Simulation summary

formula; symmetry; functional; result
CuTa2O6; No. 71; r2SCAN+U; "avg. Bader vol. (Cu) 9.5 Å3; avg. Bader vol. (Ta) 9.0 Å3; avg. Bader vol. (O) 13.1 Å3"
Sr2ScTeO6; No. 148; r²SCAN; enthalpy of formation -2.7 eV per atom
Ra2MoF8; C2/m; r2SCAN+U; μ0M 0.11 T
BaPdPtBi2; No. 11; r2SCAN+rVV10; "width of the hyperbolic region 0.00 eV; average interband contribution to Im(ε) in the 800–2500 nm range 30"
Mg4NiIr; P4/mmm; r²SCAN; "interband contribution to ε2 at 0.5 eV 45; interband contribution to ε2 at 0.75 eV 24; interband contribution to ε2 at 1 eV 20; interband contribution to ε2 at 1.25 eV 18; interband contribution to ε2 at 1.5 eV 18; interband contribution to ε2 at 2 eV 15"
Ba2MgPt2Sn3; No. 8; r²SCAN; enthalpy of formation -0.8 eV per atom
orthorhombic antiperovskite Ba3SiO; -; r2SCAN+rVV10; average electron effective mass 0.48 mₑ
GdInTeO6; No. 149; r²SCAN; mean atomic volume 14 Å³ per atom